Computed values

compound, space group, case, functional, theoretical E_g^dir [eV]
ScInO3, Cm, -, HSE06, 3.865
Pb3Sn2TiO9, Pm, -0.8% biaxial strain in the (001) plane, HSE03, 3.270